bare Mo(110) surface, full inhibitor layer of diethyl disulfide (bound by Et2S2 → 2 C2H5S*), 1.54 nm² slab cell, inhibitor loading 2.6 molecules/nm² by rev-vdW-DF2//r²SCAN+rVV10 (remark: r2SCAN+rVV10 missed its lab check on layers' densities and losses) -> mean reaction energy per molecule -4.98 eV, reaction energy of putting back the most weakly held molecule -4.24 eV
a-Al2O3 (7.2 OH/nm²), full inhibitor layer of trichloro(propyl)silane (bound by Si(nPr)Cl3 + H* → SiC3H7Cl2* + HCl), 1.11 nm² slab cell, inhibitor loading 2.7 molecules/nm² by r²SCAN+rVV10 (remark: this method missed its lab check on layers' densities and losses; one patch of a glass that a learned potential made; the slab has a lower form) -> mean reaction energy per molecule -0.95 eV, reaction energy of putting back the most weakly held molecule -0.83 eV